Relaxed structures from a DFT study of the N vacancy at the perfect basal screw dislocation in GaN (P63mc)

They can include metastable forms and reference structures, such as a clean host or a free molecule. Learned potentials proposed many of the starting structures, and made any amorphous part.

The defect in the dipole's cell (Ga288N287, charge +2, net moment 1 μB), relaxed in r2SCAN:
575
Lattice="16.6421 -15.5336 1.5917 16.5744 15.5336 -1.592 0 0 12.7345" pbc="T T T"
N 23.269 7.445 -0.714
Ga 10.374 8.061 -0.605
N 21.417 4.911 -0.456
N 12.214 7.443 -0.462
Ga 21.432 8.1 -0.536
N 21.437 10.047 -0.502
Ga 12.221 10.658 -0.454
Ga 12.223 5.491 -0.416
N 17.742 7.46 -0.419
Ga 15.9 8.091 -0.398
N 15.903 10.04 -0.387
Ga 17.742 10.683 -0.392
N 15.908 4.863 -0.326
Ga 17.737 5.515 -0.346
N 17.736 12.632 -0.309
Ga 15.901 13.264 -0.271
N 12.205 2.261 -0.195
N 17.729 2.273 -0.178
Ga 15.888 2.914 -0.169
N 15.926 -0.321 0.115
N 21.37 -0.322 0.07
Ga 17.742 0.328 0.076
Ga 12.238 0.316 0.168
N 3.86 2.278 0.22
Ga 29.742 2.911 0.213
N 17.765 -2.905 0.311
Ga 15.92 -2.272 0.286
N 12.244 -2.919 0.379
Ga 21.449 -2.279 0.409
N 10.43 -0.323 0.37
N 26.016 2.242 0.368
Ga 10.411 -2.267 0.524
N 10.4 -5.498 0.644
Ga 7.609 2.903 0.568
N 7.612 4.857 0.624
Ga 26.046 5.493 0.609
Ga 23.297 -4.897 0.691
N 23.29 -2.903 0.725
Ga 6.7 -4.841 0.926
Ga 24.232 2.877 0.912
N 24.212 4.824 0.92
Ga 24.202 8.093 0.858
N 27.023 -5.515 0.986
N 6.69 -2.89 0.96
Ga 9.444 5.481 0.976
N 9.433 7.44 0.974
Ga 27.022 -2.294 1.14
N 20.505 7.461 1.073
Ga 13.141 8.077 1.137
N 13.145 10.029 1.138
Ga 20.507 10.684 1.108
Ga 4.855 -2.267 1.177
N 9.393 2.249 1.24
N 13.15 4.855 1.198
N 18.672 4.869 1.247
Ga 20.501 5.521 1.157
N 14.981 7.449 1.193
Ga 18.664 8.098 1.167
N 18.668 10.045 1.188
Ga 14.985 10.67 1.209
N 28.849 -2.918 1.259
Ga 6.644 0.353 1.323
N 20.491 2.272 1.301
Ga 14.983 5.499 1.254
N 14.981 12.621 1.307
Ga 18.662 13.269 1.29
N 4.838 -0.317 1.4
N 26.98 -0.336 1.421
N 14.971 2.266 1.436
Ga 13.134 2.908 1.387
Ga 18.649 2.923 1.389
N 32.536 -0.32 1.49
Ga 1.152 0.328 1.5
Ga 28.861 0.315 1.497
N 14.995 -13.267 1.745
N 18.706 -0.318 1.688
Ga 14.994 0.319 1.688
Ga 20.52 0.342 1.666
Ga 18.679 -12.613 1.766
N 13.176 -0.325 1.774
N 28.808 2.257 1.805
N 18.693 -10.662 1.922
Ga 15.01 -10.033 1.929
N 15.006 -2.913 1.894
Ga 13.165 -2.274 1.944
Ga 18.682 -2.272 1.893
Ga 4.794 2.926 1.851
Ga 26.995 2.926 1.939
N 13.17 -10.679 1.993
Ga 20.53 -10.027 2.01
N 15.002 -8.084 1.994
Ga 18.686 -7.445 2.013
N 18.692 -5.491 1.997
Ga 15.002 -4.862 1.987
N 20.527 -2.902 2.004
Ga 9.443 0.318 1.953
N 6.59 2.246 2.034
N 20.528 -8.074 2.104
Ga 13.163 -7.448 2.057
N 13.166 -5.502 2.067
Ga 20.526 -4.866 2.076
N 9.46 -8.095 2.222
Ga 9.47 -4.852 2.248
N 9.462 -2.905 2.157
N 26.986 4.851 2.168
Ga 6.661 5.484 2.208
Ga 24.238 -7.469 2.324
N 24.245 -5.491 2.314
Ga 24.243 -2.523 2.348
N 7.633 -5.492 2.495
Ga 7.64 -2.252 2.541
Ga 23.281 5.49 2.524
N 23.273 7.435 2.468
Ga 26.103 -4.914 2.571
N 23.279 2.117 2.609
N 10.389 4.849 2.605
Ga 10.374 8.063 2.584
Ga 21.437 8.098 2.646
N 26.078 -2.924 2.698
N 21.454 4.837 2.731
N 12.213 7.444 2.721
N 21.439 10.044 2.68
Ga 12.229 10.652 2.731
N 3.923 -2.9 2.768
N 7.689 -0.31 2.759
Ga 10.377 2.903 2.83
Ga 12.222 5.491 2.768
Ga 17.741 5.507 2.834
N 17.743 7.453 2.763
Ga 15.902 8.087 2.785
N 15.906 10.036 2.797
Ga 17.745 10.679 2.791
Ga 29.794 -2.28 2.873
Ga 21.441 2.887 2.85
N 15.909 4.86 2.856
N 17.74 12.629 2.874
Ga 15.906 13.263 2.914
Ga 3.903 0.341 3.042
N 12.204 2.26 2.987
N 17.731 2.267 2.997
Ga 15.892 2.912 3.01
N 2.079 -0.315 3.065
N 29.795 -0.328 3.059
Ga 31.628 0.322 3.102
Ga 26.268 0.377 3.092
Ga 17.755 0.324 3.248
N 17.755 -13.259 3.336
Ga 15.926 -12.619 3.349
N 15.935 -0.322 3.293
N 21.544 -0.346 3.288
Ga 23.388 0.241 3.345
Ga 12.237 0.315 3.35
N 3.86 2.277 3.403
Ga 29.751 2.916 3.403
N 15.931 -10.671 3.508
Ga 17.769 -10.028 3.519
N 17.767 -2.907 3.493
Ga 15.923 -2.273 3.468
N 21.461 -10.654 3.604
Ga 12.252 -10.03 3.605
N 17.766 -8.077 3.598
Ga 15.925 -7.446 3.585
N 15.928 -5.496 3.581
Ga 17.763 -4.861 3.578
N 12.243 -2.92 3.562
Ga 21.45 -2.3 3.601
N 10.429 -0.324 3.552
N 26.046 2.254 3.566
N 12.234 -8.086 3.657
Ga 21.454 -7.46 3.713
N 21.457 -5.499 3.69
Ga 12.239 -4.866 3.664
Ga 10.41 -2.267 3.707
Ga 10.395 -7.449 3.801
N 10.4 -5.501 3.826
Ga 7.609 2.903 3.752
N 7.612 4.856 3.808
Ga 26.054 5.492 3.8
N 23.299 -8.087 3.895
Ga 23.293 -4.92 3.904
N 23.274 -2.939 3.914
Ga 24.203 8.092 4.04
Ga 6.702 -4.841 4.109
N 6.691 -2.89 4.143
Ga 24.233 2.885 4.113
N 24.217 4.821 4.102
N 27.024 -5.51 4.172
Ga 9.445 5.48 4.161
N 9.435 7.436 4.158
N 20.507 7.449 4.245
Ga 27.055 -2.292 4.349
Ga 20.507 5.505 4.32
Ga 13.141 8.076 4.322
Ga 18.666 8.093 4.346
N 13.146 10.027 4.325
Ga 20.508 10.684 4.29
N 28.871 -2.932 4.437
Ga 4.856 -2.267 4.36
N 9.393 2.248 4.423
N 13.149 4.855 4.381
N 18.673 4.863 4.426
Ga 14.982 5.498 4.435
N 14.981 7.448 4.375
N 18.67 10.041 4.371
Ga 14.986 10.668 4.393
Ga 6.644 0.353 4.506
N 20.491 2.255 4.478
N 14.986 12.617 4.491
Ga 18.664 13.269 4.474
N 27.128 -0.352 4.6
N 4.838 -0.317 4.583
N 14.969 2.265 4.614
Ga 13.133 2.908 4.568
Ga 18.65 2.917 4.56
N 32.544 -0.321 4.676
Ga 1.158 0.329 4.685
Ga 28.933 0.319 4.696
Ga 20.526 0.329 4.825
N 15.003 -13.265 4.929
Ga 18.68 -12.612 4.949
N 18.71 -0.323 4.856
Ga 14.993 0.318 4.864
N 13.174 -0.326 4.954
N 28.83 2.262 4.995
Ga 4.795 2.926 5.035
N 18.693 -10.661 5.106
Ga 15.013 -10.031 5.113
N 15.005 -2.913 5.075
Ga 13.165 -2.275 5.126
Ga 18.684 -2.277 5.076
Ga 9.443 0.318 5.136
N 13.173 -10.676 5.175
Ga 20.53 -10.026 5.196
N 15.003 -8.083 5.178
Ga 13.164 -7.447 5.241
Ga 18.687 -7.445 5.198
N 18.692 -5.491 5.181
Ga 15.002 -4.863 5.17
N 20.527 -2.905 5.196
N 24.377 -0.36 5.18
N 6.591 2.245 5.218
Ga 27.014 2.918 5.171
N 20.529 -8.074 5.293
N 13.167 -5.501 5.251
Ga 20.526 -4.867 5.267
N 9.462 -2.905 5.34
N 9.462 -8.097 5.408
Ga 9.471 -4.852 5.43
N 26.992 4.851 5.358
Ga 6.662 5.485 5.393
Ga 24.24 -7.469 5.515
N 24.249 -5.505 5.502
Ga 24.273 -2.299 5.494
N 23.271 7.442 5.648
N 7.633 -5.493 5.677
Ga 7.64 -2.252 5.725
Ga 23.271 5.498 5.707
Ga 26.092 -4.882 5.755
N 23.204 2.261 5.81
N 10.388 4.848 5.789
Ga 10.372 8.069 5.766
Ga 21.433 8.097 5.823
N 26.083 -2.926 5.873
N 7.688 -0.31 5.942
N 21.43 4.877 5.917
N 12.212 7.444 5.905
N 17.743 7.455 5.943
N 21.438 10.044 5.862
Ga 12.221 10.656 5.913
N 3.924 -2.9 5.952
Ga 10.376 2.903 6.014
Ga 21.389 2.944 6.036
N 15.907 4.861 6.038
Ga 12.221 5.492 5.951
Ga 17.738 5.509 6.011
Ga 15.902 8.088 5.967
N 15.906 10.037 5.981
Ga 17.744 10.68 5.973
Ga 29.799 -2.284 6.062
N 17.74 12.629 6.058
Ga 15.906 13.262 6.1
Ga 3.905 0.342 6.226
Ga 26.097 0.308 6.159
N 12.204 2.259 6.169
N 17.725 2.268 6.171
Ga 15.886 2.913 6.188
N 2.082 -0.316 6.251
N 29.822 -0.335 6.26
Ga 31.641 0.322 6.297
Ga 17.742 0.324 6.415
Ga 23.195 0.401 6.41
N 17.759 -13.259 6.521
Ga 15.931 -12.618 6.535
N 15.926 -0.323 6.469
N 21.442 -0.323 6.496
Ga 12.236 0.315 6.531
N 3.862 2.277 6.588
Ga 29.76 2.916 6.596
N 15.933 -10.669 6.692
Ga 17.771 -10.027 6.704
N 12.243 -2.92 6.744
N 17.765 -2.908 6.675
Ga 15.921 -2.274 6.65
N 10.428 -0.324 6.735
N 26.007 2.239 6.731
N 21.461 -10.655 6.788
Ga 12.257 -10.029 6.791
N 12.236 -8.085 6.841
N 17.766 -8.076 6.783
Ga 15.925 -7.446 6.769
N 15.928 -5.496 6.765
Ga 12.24 -4.865 6.847
Ga 17.763 -4.861 6.762
Ga 21.465 -2.288 6.787
Ga 21.463 -7.447 6.898
N 21.47 -5.487 6.873
Ga 10.41 -2.267 6.89
Ga 7.609 2.902 6.936
Ga 10.398 -7.444 6.984
N 10.401 -5.498 7.009
N 7.612 4.854 6.992
Ga 26.056 5.508 6.985
N 23.3 -8.09 7.081
Ga 23.308 -4.859 7.067
N 23.301 -2.891 7.061
Ga 24.202 8.096 7.223
Ga 6.701 -4.842 7.292
N 6.691 -2.89 7.327
Ga 24.228 2.941 7.279
N 24.218 4.868 7.287
Ga 9.443 5.483 7.343
N 9.431 7.439 7.34
N 27.02 -5.509 7.353
N 20.5 7.471 7.429
Ga 4.856 -2.267 7.544
Ga 27.04 -2.281 7.515
Ga 20.487 5.534 7.503
Ga 13.14 8.079 7.504
Ga 18.659 8.102 7.529
N 13.144 10.029 7.507
Ga 20.506 10.685 7.472
N 28.864 -2.928 7.619
N 9.394 2.248 7.608
N 13.148 4.856 7.564
N 18.659 4.875 7.61
Ga 14.98 5.5 7.618
N 14.98 7.449 7.558
N 18.666 10.048 7.556
Ga 14.982 10.671 7.575
N 27.064 -0.336 7.715
Ga 6.644 0.353 7.691
N 20.453 2.282 7.666
Ga 18.619 2.933 7.744
N 14.979 12.621 7.674
Ga 18.662 13.269 7.658
N 4.839 -0.317 7.769
N 14.968 2.266 7.796
Ga 13.131 2.908 7.751
N 32.551 -0.322 7.869
Ga 1.161 0.329 7.873
Ga 28.876 0.314 7.853
N 18.652 -0.325 8.041
Ga 14.988 0.318 8.044
Ga 20.432 0.354 7.996
N 15.011 -13.264 8.116
Ga 18.682 -12.611 8.134
N 13.171 -0.326 8.136
N 28.812 2.261 8.171
Ga 4.795 2.927 8.219
N 18.695 -10.66 8.29
Ga 15.015 -10.03 8.298
N 15.004 -2.913 8.257
Ga 13.164 -2.274 8.309
Ga 18.68 -2.279 8.259
Ga 9.445 0.318 8.32
Ga 26.987 2.903 8.329
N 13.177 -10.674 8.361
Ga 20.532 -10.021 8.378
N 15.003 -8.082 8.362
Ga 13.164 -7.447 8.427
Ga 18.69 -7.442 8.381
N 13.166 -5.501 8.435
N 18.695 -5.488 8.364
Ga 15.002 -4.863 8.353
Ga 20.532 -4.86 8.446
N 20.53 -2.897 8.379
N 24.374 -0.338 8.408
N 6.591 2.245 8.402
N 20.532 -8.069 8.475
N 9.463 -2.903 8.524
N 26.987 4.844 8.537
N 9.464 -8.084 8.591
Ga 9.471 -4.851 8.614
Ga 6.662 5.487 8.573
Ga 24.238 -7.452 8.693
N 24.245 -5.487 8.678
Ga 24.263 -2.269 8.678
N 23.267 7.456 8.833
N 7.633 -5.489 8.86
Ga 26.089 -4.871 8.933
Ga 7.641 -2.252 8.908
Ga 23.264 5.515 8.893
Ga 10.372 8.069 8.944
N 23.167 2.339 8.955
N 10.389 4.85 8.972
Ga 21.429 8.107 9.009
N 21.436 10.052 9.047
N 3.923 -2.899 9.136
N 26.078 -2.917 9.055
N 7.69 -0.31 9.126
N 21.414 4.911 9.098
Ga 12.222 5.492 9.135
N 12.212 7.444 9.089
N 17.739 7.462 9.129
Ga 12.218 10.659 9.094
Ga 29.789 -2.279 9.239
Ga 10.377 2.904 9.197
Ga 21.347 2.99 9.213
N 15.902 4.864 9.222
Ga 17.73 5.518 9.197
Ga 15.898 8.092 9.151
N 15.902 10.041 9.165
Ga 17.74 10.684 9.157
N 17.734 12.633 9.242
Ga 26.065 0.307 9.315
Ga 15.897 13.264 9.282
N 2.08 -0.315 9.44
N 29.794 -0.329 9.426
Ga 3.904 0.342 9.412
Ga 23.05 0.486 9.355
N 12.207 2.26 9.355
N 17.713 2.274 9.361
Ga 15.876 2.917 9.375
Ga 31.62 0.321 9.472
Ga 17.713 0.329 9.606
N 17.761 -13.258 9.706
Ga 15.934 -12.617 9.722
N 15.906 -0.324 9.656
N 21.387 -0.308 9.659
Ga 12.239 0.315 9.717
Ga 15.917 -2.274 9.834
N 3.862 2.278 9.772
Ga 29.747 2.913 9.77
N 15.935 -10.669 9.877
Ga 17.772 -10.026 9.887
N 15.927 -5.496 9.948
Ga 17.762 -4.862 9.944
N 12.244 -2.918 9.929
N 17.761 -2.909 9.858
N 10.43 -0.323 9.92
N 25.988 2.239 9.91
N 21.462 -10.653 9.971
Ga 12.251 -10.033 9.975
N 12.234 -8.087 10.025
N 17.767 -8.075 9.965
Ga 15.925 -7.446 9.953
Ga 12.241 -4.863 10.032
Ga 21.467 -2.278 9.97
Ga 21.465 -7.443 10.079
N 21.474 -5.481 10.056
Ga 10.411 -2.266 10.074
Ga 7.609 2.904 10.119
Ga 10.398 -7.441 10.169
N 10.401 -5.495 10.194
Ga 23.31 -4.843 10.246
N 7.612 4.856 10.175
Ga 26.052 5.504 10.162
N 23.301 -8.087 10.26
N 23.307 -2.866 10.268
Ga 24.216 2.938 10.45
Ga 24.201 8.096 10.409
N 27.02 -5.511 10.53
Ga 6.701 -4.84 10.476
N 6.691 -2.889 10.51
N 24.212 4.868 10.465
Ga 9.444 5.483 10.525
N 9.433 7.441 10.522
N 20.498 7.481 10.617
Ga 4.856 -2.267 10.728
Ga 27.031 -2.278 10.691
N 13.149 4.855 10.749
Ga 20.481 5.548 10.694
N 14.98 7.451 10.744
Ga 13.139 8.08 10.688
Ga 18.656 8.107 10.715
N 13.14 10.032 10.691
N 18.664 10.051 10.739
Ga 20.505 10.685 10.658
N 28.858 -2.924 10.802
N 9.394 2.249 10.791
N 20.447 2.294 10.849
N 18.656 4.881 10.794
Ga 14.981 5.501 10.805
Ga 14.98 10.673 10.76
Ga 18.661 13.269 10.841
N 27.043 -0.33 10.894
Ga 6.645 0.353 10.874
Ga 13.133 2.908 10.938
Ga 18.612 2.939 10.931
N 14.97 12.625 10.859
N 4.84 -0.317 10.952
Ga 28.857 0.316 11.021
N 14.97 2.268 10.988
N 32.53 -0.32 11.051
Ga 1.149 0.328 11.056
N 18.635 -0.325 11.221
Ga 14.991 0.319 11.239
Ga 20.404 0.364 11.179
N 15.002 -13.264 11.296
Ga 18.682 -12.612 11.319
N 13.173 -0.325 11.325
N 28.805 2.261 11.349
N 15.005 -2.912 11.444
Ga 18.675 -2.277 11.44
Ga 4.795 2.927 11.402
N 13.173 -10.676 11.544
N 18.695 -10.66 11.474
Ga 15.012 -10.032 11.481
N 15.003 -8.083 11.545
N 18.692 -5.489 11.548
Ga 15.002 -4.862 11.538
Ga 13.165 -2.273 11.495
Ga 9.445 0.319 11.504
Ga 26.98 2.904 11.496
Ga 20.532 -10.023 11.56
Ga 13.163 -7.449 11.61
Ga 18.688 -7.443 11.564
N 13.166 -5.501 11.619
Ga 20.527 -4.862 11.623
N 20.525 -2.901 11.555
N 6.591 2.247 11.585
N 20.53 -8.07 11.654
N 9.463 -2.903 11.708
N 26.982 4.844 11.717
N 9.463 -8.086 11.773
Ga 9.47 -4.851 11.799
Ga 6.662 5.486 11.757
Ga 24.238 -7.458 11.871
N 24.247 -5.489 11.858
Ga 24.287 -2.292 11.902
N 7.633 -5.489 12.045
N 24.448 -0.41 11.956
Ga 26.098 -4.887 12.114
Ga 7.641 -2.252 12.092
N 23.173 2.344 12.118
Ga 23.27 5.5 12.08
N 26.098 -2.944 12.246
N 10.389 4.85 12.156
N 3.922 -2.898 12.319
N 7.69 -0.31 12.31
Ga 29.778 -2.281 12.421
Ga 10.377 2.904 12.381
Ga 21.354 2.993 12.392
Ga 26.096 0.319 12.532
Ga 23.009 0.498 12.48
N 2.078 -0.315 12.618
N 29.757 -0.327 12.617
Ga 3.903 0.342 12.593
Ga 31.603 0.319 12.658
N 17.755 -13.259 12.888
Ga 15.926 -12.62 12.902
N 15.932 -10.671 13.061
Ga 17.769 -10.028 13.07
N 17.766 -8.077 13.149
Ga 15.924 -7.446 13.137
N 15.928 -5.495 13.132
Ga 17.763 -4.859 13.129
N 21.462 -10.653 13.154
Ga 12.247 -10.035 13.156
N 12.233 -8.088 13.208
N 21.462 -5.491 13.238
Ga 12.24 -4.865 13.215
Ga 21.457 -7.454 13.262
N 23.301 -8.085 13.443
Ga 10.396 -7.446 13.352
